Calculated properties

antipolar orthorhombic (Pbca) Hf0.5Zr0.5O2 with Ba on 6.25% of the cation sites and compensating vacancies on 3.12% of the O sites, stress-free, one quasi-random Hf15Zr15Ba2O62 cell | HSE06 on r2SCAN+rVV10 geometries (remark: not checked against measurements) | theoretical band gap Eg (counting any defect levels): 5.50 eV
polar o-Hf₀.₅Zr₀.₅O₂ with 9.38% of the cations replaced by Cd and 4.69% of the O sites left vacant as compensation, zero stress, one Zr₁₅Hf₁₄Cd₃O₆₁ SQS supercell, coherent switching, oxygen moving across the cation planes, Pbcm pathway | HSE06 on r2SCAN+rVV10 geometries (remark: the polar phase is strongly distorted; a more distorted form of the stress-free polar phase is lower) | theoretical band gap Eg (at the transition state): 4.35 eV
wurtzite GaN with a Sc cation site fraction of 50% and every dopant column along c fully occupied, supercell of Ga₂₄Sc₂₄N₄₈, σij = 0 for all components | HSE06 (remark: this method missed its lab check) | theoretical band gap Eg (counting any defect levels): 3.98 eV
wurtzite AlN:Mg,Zr (25 cation% Mg, 25 cation% Zr, substituted as whole cation columns along c), supercell of Al₂₄Mg₁₂Zr₁₂N₄₈, σij = 0 for all components | HSE06 (remark: this method missed its lab check) | theoretical band gap Eg (counting any defect levels): 3.71 eV
Hf₀.₅Zr₀.₅O₂ in the tetragonal P42/nmc structure with Y replacing 6.25% of the cations, charge-balanced by vacancies on 1.56% of the O sites, 0 GPa, Hf₁₅Zr₁₅Y₂O₆₃ quasirandom supercell, single configuration | LDA (remark: not checked against measurements) | theoretical band gap Eg (counting any defect levels): 4.06 eV
HfO₂:Te (3.12 cat%) in the monoclinic P21/c phase, 0 GPa, Hf₃₁TeO₆₄ quasirandom supercell, single configuration | HSE06 on r2SCAN+rVV10 geometries (remark: not checked against measurements) | theoretical band gap Eg (counting any defect levels): 4.70 eV
tetragonal (P42/nmc) ZrO2 with Y on 12.5% of the cation sites, Ti on 6.25% of the cation sites and compensating vacancies on 3.12% of the O sites, stress-free, one quasi-random Zr26Y4Ti2O62 cell | HSE06 (remark: not checked against measurements; the tetragonal cell is distorted, and is tetragonal only on average) | theoretical band gap Eg (counting any defect levels): 5.10 eV
rock salt AlN with Sc on 8.33% of the cation sites, stress-free, one quasi-random Al44Sc4N48 cell | LDA (remark: the same calculation in HSE06 missed its lab check) | theoretical band gap Eg (counting any defect levels): 2.58 eV
wurtzite AlN with 16.7% Ga and 16.7% Gd on the cation sublattice, 0 GPa, Al₃₂Ga₈Gd₈N₄₈ quasirandom supercell, single configuration | LDA (remark: the same calculation in HSE06 missed its lab check; 4f levels left out) | theoretical band gap Eg (counting any defect levels): 2.82 eV
wurtzite ZnO alloyed with Sr at 4.17% of the cation sites, 0 GPa, Zn₄₆Sr₂O₄₈ quasirandom supercell, single configuration | HSE06 on r2SCAN+rVV10 geometries (remark: this method missed its lab check) | theoretical band gap Eg (counting any defect levels): 2.64 eV
polar orthorhombic (Pca21) HfO₂ with Ce on 6.25% of the cation sites, zero stress, one Hf₃₀Ce₂O₆₄ SQS supercell, coherent switching, oxygen moving across the cation planes, Pbcm pathway | HSE06 on r2SCAN+rVV10 geometries | theoretical band gap Eg (at the transition state): 3.97 eV
polar orthorhombic (Pca21) Hf₀.₅Zr₀.₅O₂ with Ce on 6.25% of the cation sites, on a (111) polar-phase template at +1% epitaxial strain, in its own energetically favored orientation, one Hf₁₅Zr₁₅Ce₂O₆₄ quasirandom configuration | LDA (remark: not checked against measurements) | theoretical band gap Eg (counting any defect levels): 2.11 eV
tetragonal (P42/nmc) Hf0.5Zr0.5O2 with Y on 6.25% of the cation sites, Ti on 3.12% of the cation sites and compensating vacancies on 1.56% of the O sites, stress-free, one quasi-random Zr15Hf14Y2TiO63 cell | HSE06 on r2SCAN+rVV10 geometries (remark: not checked against measurements) | theoretical band gap Eg (counting any defect levels): 5.31 eV
5-layer stack of MoS2 in AbA CaC AbA BcB CbC stacking, anion positions in capital letters, lowest atomic plane first | LDA (remark: not checked against measurements) | theoretical band gap Eg: 0.79 eV
Ga₂Se₃ monolayer in the α-In₂Se₃ structural family, biaxial strain ε = +1%, relaxation started from a polar configuration, tetrahedrally coordinated metal below and octahedrally coordinated metal above | HSE06 on r2SCAN+rVV10 geometries (remark: not checked against measurements) | theoretical band gap Eg: 1.78 eV
Be-doped antipolar orthorhombic Pbca ZrO₂ with 3.12% Be on the cation sites and 1.56% charge-compensating O vacancies on the O sites, 0 GPa, Zr₃₁BeO₆₃ quasirandom supercell, single configuration | r2SCAN+rVV10 (remark: not checked against measurements) | theoretical band gap Eg (counting any defect levels): 4.22 eV